Computed values

At the DFT-r2SCAN level, the Si-Ti pair (SiN–TiSi) in beta-Si₃N₄ (defect charge +1, at the N position coordinated by 3 silicon atoms at 1.73 Å) (remark: such values missed their lab check) shows an initial-state N 1s binding-energy shift from the perfect crystal (one atom 2.0 Å from the defect's centre) of 0.10 eV, an initial-state N 1s binding-energy shift from the perfect crystal (one atom 2.1 Å from the defect's centre) of 0.29 eV, an initial-state N 1s binding-energy shift from the perfect crystal (one atom 2.3 Å from the defect's centre) of 0.12 eV, an initial-state N 1s binding-energy shift from the perfect crystal (one atom 2.7 Å from the defect's centre) of 2.45 eV, an initial-state N 1s binding-energy shift from the perfect crystal (one atom 3.2 Å from the defect's centre) of 0.67 eV and an initial-state N 1s binding-energy shift from the perfect crystal (one atom 3.4 Å from the defect's centre, the lower in value of 2 sorts there) of 0.80 eV.
At the DFT-HSE06 level, a Ti-for-Hf substitution (TiHf) in Hf1 O4 Si1 (I4₁/amd) (charge -2, spin 1, about Cs symmetry, nucleus: O with 1 Si at 1.60 Å, 1 Hf at 2.05 Å and 1 Ti at 2.30 Å, 2.3 Å from the atom with the most spin, mean of 2 alike) shows an isotropic ¹⁷O hyperfine coupling a of -2.10 MHz, an axial ¹⁷O hyperfine coupling b (A∥ = a + 2b) of 0.53 MHz, a quadrupole coupling eQVzz/h of ¹⁷O of -3.50 MHz, a field-gradient asymmetry η of 0.16, a net spin on the atom (in its Voronoi cell) of 0.020 electrons and a net p spin on the atom (in its PAW sphere) of 0.002 electrons.
At the rev-vdW-DF2 level, the band of the O-H stretch of hydrogen-bonded OH bonded to Si (one mode per cell) at the reacting site after the step O-H* + (O)2MoCl3* → (O)3MoCl2* + HCl (earlier: MoCl5 binds at O-H and loses Cl as HCl, then the grafted group loses Cl as HCl to another O-H) on amorphous SiO₂ surface carrying 4.1 × 10¹⁴ OH/cm² (computational cell 1.5 nm² in area) (remark: not checked against measurements; one small patch, and a learned potential made the glass; the product may have lower forms) shows an infrared intensity (per cell, field normal to the surface) of 9.2 km/mol.
At the DFT-r2SCAN level, the Sn-vacancy pair (SnGa–VIn) in Ga1 In1 O4 Zn1 (P2/m) (cation-ordered model, 6-fold O-coordinated In site, mean neighbour distance 2.19 Å, spin moment 2 μB at charge +2 and 1 μB at charge +1) (remark: the same atoms are lower as another defect; one charge would lose its carrier to a band; such energies were too low in their lab check) shows a vertical emission energy if radiative (electron capture at charge +2) of 1.28 eV and a vertical photoionization energy (hole release from charge +2) of 0.51 eV.
According to r2SCAN+rVV10//rev-vdW-DF2, NH₂ on Rh(211) with 1.7 preadsorbed MeCp ligands per nm² (slab area 1.78 × 10⁻¹⁴ cm² per cell) (remark: the same calculation in rev-vdW-DF2 missed its lab check on clean surfaces; the layer has a lower arrangement that the search missed; the slab's lower magnetic state isn't used) has a formation energy (against NH3(g) and H2(g)) of -1.00 eV.
According to r2SCAN+rVV10, SF₄ adsorbed on the clean m-HfO₂(1̄11) surface (molecularly adsorbed at 0.76 per nm²) (remark: at best metastable, as a reacted form is lower in r2SCAN+rVV10) has a shortest bond from adsorbate F to surface Hf of 2.16 Å and a largest change in S-F bond length on adsorption of 0.288 Å.
According to DFT-r2SCAN, Be on In's site next to S on P's site in zinc-blende InP (F-43m) (charge 0, C3v symmetry, local vibrational mode: the 5th highest of 6, mostly of atoms other than the defect's Be, 2-fold degenerate, in a phonon gap) (remark: its lab check passed, but had no case like this) has a harmonic wavenumber of 228 cm-1.
At the binary-encounter-Bethe (BEB) theory on G0W0 levels//ωB97X-D3(BJ) level, gaseous B2H6 (name: diborane) (remark: not checked against measurements) shows an electron energy at the peak of the ionization cross section of 68 eV.